α-cristobalite SiO2(101) with 4.9 Q3 silanols (single Si-OH) per nm², reaction O-HfCl3* + H2Se → O-HfCl2(SeH)* + HCl (co-reactant's ligand exchange; following O-H* + HfCl4 → O-HfCl3* + HCl; the grafted Hf is bonded to one O and one OH of the surface), surface supercell of 1.63 nm² | transition-state theory on rev-vdW-DF2//r2SCAN+rVV10 (remark: r2SCAN+rVV10 missed its lab check on barriers; a lower path may exist; the products lie above the transition state) | log10 of the rate constant of crossing the barrier in s⁻¹ (from the adsorbed state, 300 °C): 4.9 | log10 of the rate constant of crossing the barrier in s⁻¹ (from the adsorbed state, 400 °C): 6.0
adsorbate-free Si(001)-(2×1) strained biaxially by −3.0% in the surface plane, reaction Ge2H6(g) → GeH3* + GeH3* (dissociative adsorption; the two halves go to facing atoms of two dimer rows) at whichever two nearby dimer atoms give the lowest path (bare Si and bare Si), surface supercell of 2.22 nm² | transition-state theory on rev-vdW-DF2//r2SCAN+rVV10 (remark: r2SCAN+rVV10 missed its lab check on barriers; a state with two lone dangling bonds may have a lower, spin-polarized form) | log10 of the rate constant of crossing the barrier in s⁻¹ (from the adsorbed state, 800 °C): 9.4 | log10 of the rate constant of crossing the barrier in s⁻¹ (from the adsorbed state, 1000 °C): 9.9
H-covered Si(001)-2×1 with rebonded SB steps, reaction H* + H* → H2(g) (recombinative desorption) at two neighbouring rebonded atoms at a step's foot (Si-H and Ge-H), 4.73 nm² cell | transition-state theory on HSE06-D3(BJ)//r2SCAN+rVV10 (remark: r2SCAN+rVV10 missed its lab check on barriers) | log10 of the rate constant of crossing the barrier in s⁻¹ (400 °C): -0.5 | log10 of the rate constant of crossing the barrier in s⁻¹ (600 °C): 3.0 | log10 of the rate constant of crossing the barrier in s⁻¹ (800 °C): 5.1 | log10 of the rate constant of crossing the barrier in s⁻¹ (1000 °C): 6.6